First-principles data

Compound; Case; Functional; Remark; Marcus capture barrier (electron capture at charge -1) [eV]
α-quartz SiO2; vacancy on the silicon sublattice adjacent to phosphorus replacing silicon, N↑ − N↓ equivalent to 0 μB at q = -1 and 1 μB at q = -2; HISS; "a lower electronic state was found; one charge is never the lowest (negative U); one vibration describes it poorly; from an extrapolated curve; such barriers missed their lab check, and real ones can be far lower"; 0.16